Computed values

Q: What does r2SCAN linear response give for TaFe2Ru9Ga2Al4 (C2/m) (transition: Néel)?
A: The Curie-Weiss temperature from linear response is -201 K.

Q: What does DFT-r2SCAN give for silver manganese selenide (AgMnSe2) (I-42d)?
A: The largest site-resolved magnetic moment is 3.96 μB, the saturation magnetization is 0.47 T, the spin polarization ratio at the Fermi energy (absolute value) is 100 % and the E(lowest non-FM order) − E(FM) is 100 meV per magnetic atom.

Task: estimate the HSEsol result for Ti2Al2GeO9 (C2/c).
Answer: calculated bandgap energy 4.49 eV

Q: What does r2SCAN+rVV10, from the elastic constants give for CuCdMnPtO6 (Pmma)?
A: The compressional wave speed in the polycrystal is 6.11 km/s, the transverse elastic wave velocity vt of the polycrystalline material is 2.95 km/s and the elastic Debye temperature is 439 K.